Simulation summary

| Compound | Symmetry | Functional | Near-Fermi-level density of states (DOS, window half-width ≈ 0.4 eV) [states/eV per atom] |
|---|---|---|---|
| Co2Cu3NiAl6 | Pm | r2SCAN | 0.365 |